Calculated properties

1. gas-phase dissociation Ir(acac)(CO) → Ir(CO) + acac, acac: acetylacetonato: ωB97M-V//ωB97X-D3(BJ) (remark: not checked against measurements) D_0 3.51 eV